First-principles data

α-cristobalite SiO$_2$(101) surface with 4.9 single silanol groups per nm², band of the Si-O stretch of OH bonded to Si (mixed with the motion of the slab's own bonds; 2 modes per cell) at the reacting site before the step O-HfCl3* + NH3 → O-HfCl2(NH2)* + HCl (earlier: HfCl4 binds at O-H and loses Cl as HCl), cell covering 1.6 square nanometres
functional: GGA-PBEsol
remark: not checked against measurements
I$_{IR}$ per cell (E ⊥ surface): 3.9 km/mol

a-InGaZnO$_4$ with 6.9 surface OH sites per nm², band of the antisymmetric deformation of CH3 bonded to Al (2 modes per cell) at the reacting site before the step O-AlMe(OiPr)* + H2O → O-Al(OH)(OiPr)* + CH4 (earlier: AlMe2(OiPr) monomer binds at O-H and loses Me as CH4), cell covering 1.2 square nanometres
functional: r2SCAN+rVV10
remark: not checked against measurements; one small patch, and a learned potential made the glass
I$_{IR}$ per cell (E ⊥ surface): 0.0 km/mol

β-Si3N4(0001) with 6.0 NH2 and 6.0 NH per nm², band of the antisymmetric N-H stretch of weakly hydrogen-bonded NH2 bonded to Si (2 modes per cell) at the reacting site after the step N-H* + HfBr4 → N-HfBr3* + HBr, 1.5 nm² cell
functional: GGA-PBEsol
remark: not checked against measurements; the product may have lower forms; rough, from few k-points
infrared intensity per cell, sum of the two in-plane polarizations: 150 km/mol

dimerized Si(100) slab (2×1 reconstruction, one terminal H per dimer atom), band of the bend of CH bonded to two C and Si (mixed with the bend of CH bonded to two C; C-C stretch of CH bonded to two C; the highest in wavenumber of 3 such; one mode per cell) at the reacting site after the step Si-H* + CoCp2 → Si-C5H5* + CoH(C5H5), cell covering 1.2 square nanometres
functional: rev-vdW-DF2
remark: not checked against measurements; the product may have lower forms
I$_{IR}$ per cell (E ⊥ surface): 0.2 km/mol